Simulation summary

1. MgAl2O4 (Fd-3m), spinel structure, in tension along [111], other stresses relaxed: DFT-r2SCAN true tensile stress (at 15% tensile strain) 44.3 GPa, true tensile stress (at 17.5% tensile strain) 46.2 GPa, true tensile stress (at 20% tensile strain) 45.7 GPa, true tensile stress (at 22.5% tensile strain) 45.5 GPa, true tensile stress (at 25% tensile strain) 44.6 GPa
2. titanium mononitride (Fm-3m), under uniaxial tension along [221], all other stress components relaxed: DFT-r2SCAN (remark: past the first instability in r2SCAN) true tensile stress (at 12.5% tensile strain) 45.5 GPa
3. ruthenium monosilicide (Pm-3m), under uniaxial tension along [210], all other stress components relaxed: DFT-PBEsol (remark: past the first instability in r2SCAN) true tensile stress (at 18.8% tensile strain) 28.3 GPa, true tensile stress (at 20% tensile strain) 26.7 GPa
4. zirconium disilicide (Cmcm), C49 structure, axes c < a < b, in tension along [100], other stresses relaxed: RPBE (remark: past the first instability in r2SCAN) true tensile stress (at 23.8% tensile strain) 21.8 GPa, true tensile stress (at 25% tensile strain) 21.0 GPa